DFT results

Crystal; Space group; Case; Functional; Remark; Result
a-SiO2 surface, F surface density 4.1 nm⁻²; -; "etch step (*O)2SiF2 + CF3(g) → (*O)SiF2• + *OCF3 (CF3• breaking the Si-O back bond, from the O side; once the site has reacted with 1 HF), initial bond lengths at one Si site: Si–F 1.56 and 1.57 Å, Si–O 1.60 and 1.60 Å, cell area 1.45 nm²"; transition-state theory on r2SCAN+rVV10; "this method missed its lab check on barriers; one patch of a glass that a learned potential made; one site of one small amorphous model; semilocal DFT tends to lower or remove radicals' barriers; the surface is metastable, as it has a lower form"; "log10 k (k in s⁻¹) at 25 °C, starting from the adsorbed state -47.4; log10 k (k in s⁻¹) at 250 °C, starting from the adsorbed state -22.0; log10 k (k in s⁻¹) at 600 °C, starting from the adsorbed state -8.4"
Rh(111) (clean surface); -; ordered monolayer of the phosphonic acid C8H19O3P (R-PO(OH)2 → RPO3* + H2, R = octyl), 4.02 molecules per square nanometre, with 1 in the computational cell; r2SCAN+rVV10 on rev-vdW-DF2 geometries; "this kind of calculation missed its lab check; such changes were mostly too negative"; work function shift ΔΦ on coating -0.87 eV
fluorinated (111) facet of bixbyite In2O3 carrying 3.4 F per square nanometre; -; "top In atom (originally bonded to 3 O and 3 F) carrying 1 tfac (the surface has 1 F fewer; tfac = trifluoroacetylacetonate), 1.78 nm² slab cell"; r2SCAN+rVV10; a state may be metastable; "net Bader charge on the In atom 2.01 e; total Bader charge of the ligands -0.72 e; outward relaxation of the In atom 0.01 angstrom; shortest bond length between the In atom and the surface 2.09 angstrom; number of bonds still linking the In atom to the surface 5"
a-InGaZnO4 with 6.9 surface OH sites per nm²; -; "band of the Mo-Cl stretch of Cl bonded to Mo (mixed with the In-O stretch of OH bonded to Ga and In; one mode per cell) at the reacting site before the step O-MoO2Cl* + H2O → O-MoO2(OH)* + HCl (earlier: MoO2Cl2 binds at O-H and loses Cl as HCl), 1.2 nm² per periodic cell"; DFT-PBEsol; "not checked against measurements; one small patch, and a learned potential made the glass; less sure, as it couples to atoms that were held"; surface-normal component of the infrared intensity per cell 2.7 km/mol
amorphous In-Ga oxide (In:Ga = 1:5); -; "Ga atom (with a share of the trapped electrons; neighbours O at 1.85, 1.92 and 1.94 Å; nearest metal Ga at 2.47 Å; 3.11 Å from the defect) at interstitial H (charge -1; as a hydroxyl; nearest metals Ga at 2.6 Å, In at 2.7 Å, Ga at 2.8 Å, Ga at 3.1 Å and Ga at 3.2 Å)"; LAK ΔSCF on r2SCAN geometries; "not checked against measurements; a learned potential made the glass; metals trap two of the electrons, and in HSE06 such forms are almost never as stable as charge +1; includes a lasting rearrangement of the glass; without the cell's charged background, about 0.2 eV higher per unit of positive charge"; gallium 2p core-level binding energy minus its mean value in the film without defects -0.44 eV
alpha-aluminum oxide; No. 167; Mg-H pair (Mg_Al–H_i), total spin moment of 0 μB in the 0 charge state and 1 μB in the -1 charge state, with a metastable structure in the 0 charge state; DFT-r2SCAN; "one charge is never the lowest (negative U); one vibration describes it poorly; from an extrapolated curve; such barriers missed their lab check, and real ones can be far lower"; "classical electron trapping barrier from configuration-coordinate potential energy curves, defect charge 0 before capture 0.62 eV; Marcus barrier height for electron trapping at the defect with charge 0 0.33 eV"
amorphous In-Ga-Zn oxide (In:Ga:Zn = 2:1:2); -; "O atom (neighbours Ga at 1.83 Å (which has 3 O), Zn at 1.96 Å (4 O), In at 2.12 Å (5 O); 3.17 Å from the defect) at an O vacancy holding one H (charge 0; as H on metal; the missing O was bonded to 2 Ga and 1 Zn; nearest metals Ga at 1.7 Å, Zn at 1.9 Å, Ga at 2.3 Å, Zn at 3.0 Å and In at 3.4 Å)"; LAK on r2SCAN geometries; "a learned potential made the glass; it may ionize in a larger cell; this form is never the stable one in HSE06"; "Ns↑ − Ns↓ in the atom's PAW sphere 0.007 electrons; p component of the local spin magnetization in the PAW sphere 0.047 electrons"
third transition state in the aqueous cleavage of the Si-N bond of Si(NH2)3-NHSiH3 (a cluster model of silicon nitride) by HF with H3PO4; -; "3 further explicit waters, etchant at 1 mol/L, its parts already together, associative path; at this point: Si-O forms and H transfer"; B3LYP-D4/C-PCM; -; "Si–N(leaving group) distance 1.712 angstrom; magnitude of the imaginary wavenumber 100 cm-1; incipient Si–O bond length 2.810 angstrom; ∠(incoming group···central atom–leaving group) 172 deg"
solid Mn(C5H5)(C3F4)(CO)2 (C3F4 has SMILES FC(F)=C=C(F)F); -; molecular crystal, space group P-1, 2 formula units per primitive cell; PBE0-D4//rev-vdW-DF2; "the same calculation in rev-vdW-DF2 missed its lab check on differences between like compounds; melting and decomposition are ignored; this method overstates metal-organics' vapor pressures, on average over tenfold"; "log10 of the 0 °C saturation vapor pressure in Pa 1.9; log10 of the 25 °C saturation vapor pressure in Pa 3.1; log10 of the 50 °C saturation vapor pressure in Pa 4.1; log10 of the 100 °C saturation vapor pressure in Pa 5.8; sublimation temperature at 1 Torr vapor pressure 278 K"
Ru substituting for Ti at the coincidence interface of C54 TiSi2(001) with bcc Ta(110); -; 1.18 nm² of interface per impurity atom, 6:15 surface cell coincidence, in-plane misorientation 10.7°, Ta slab strained by 1.6% and 0.2%, a axis shortest and c axis longest; RPBE; "not checked against measurements; an idealized interface, with no sites tried inside the Ta"; energy of the solute at its most stable segregation site minus that on a substitutional site in bulk TiSi2 -0.74 eV
hexagonal lanthana; -; N-Zr pair (NO–ZrLa), charge 0, at a 4-fold site of O, C3v symmetry, local vibrational mode: the highest of 2, mainly a stretch of Zr-N; PBEsol at r2SCAN's lattice; its lab check passed, but had no case like this; harmonic vibrational frequency 721 cm-1
amorphous 2:1:3 indium-gallium-zinc oxide; -; "O atom (bonded to 4 In; 2.70 Å from the defect) at an O vacancy holding two H (charge 0; as two H on metals; the missing O was bonded to 2 In and 2 Zn; nearest metals In at 2.2 Å, In at 2.2 Å, Zn at 2.4 Å, Zn at 3.1 Å and Zn at 3.1 Å)"; HSE06 on r2SCAN geometries; "such values missed their lab check; a learned potential made the glass"; C_Q (e²qQ/h) of ¹⁷O 2.59 MHz
a-Ga-Zn-O (cation ratio Ga:Zn = 2:1); -; "H atom (neighbours Zn at 1.75 Å (which has 3 O), Ga at 1.76 Å (3 O); nearest O at 2.45 and 2.50 Å) at an O vacancy with one H 3.0 Å away (charge -1; as H on metal; the missing O was bonded to 2 Ga and 2 Zn; the metals nearest to the vacant site are Ga at 1.1 Å, Ga at 1.7 Å, Zn at 2.5 Å, Ga at 3.2 Å and Zn at 3.4 Å)"; DFT-r2SCAN; "such values missed their lab check, which had only other elements; a learned potential made the glass; metals trap two of the electrons; includes a lasting rearrangement of the glass"; "²H quadrupolar coupling constant (C_Q) 0.049 MHz; quadrupolar asymmetry 0.58"
bare (110)-oriented Mo; -; "band of the antisymmetric Mo-C stretch of C bonded to three Mo and O (mixed with the skeletal bend at C bonded to three Mo and O; one mode per cell) at the reacting site after the step W(CO)6 → W(CO)5* + CO*, 1.1 nm² per periodic cell"; DFT-PBEsol; the product may have lower forms; average bond length for the stretching mode 2.287 angstrom
La-doped polar orthorhombic Hf0.25Zr0.75O2 (Pca2₁) with La on 6.25% of cation sites and charge-compensating vacancies on 1.56% of O sites; -; zero stress, one Zr23Hf7La2O63 SQS supercell, coherent switching path through the t-phase; DFT-PBEsol; "the same calculation in r2SCAN+rVV10 missed its lab check; real films switch at far lower fields"; "intrinsic Ec from the steepest slope of the path (forward) 8.1 MV/cm; homogeneous-switching coercive field from the path's steepest slope, backward 4.3 MV/cm"
amorphous 1:4:1 indium-gallium-zinc oxide; -; Ga atom (bonded to 5 O at 1.87 to 2.07 Å), quenched, defect-free, sample ID 4; r2SCAN with semicore states; "such values missed their lab check; a learned potential made the glass"; ⁷¹Ga quadrupolar coupling constant C_Q -19.9 MHz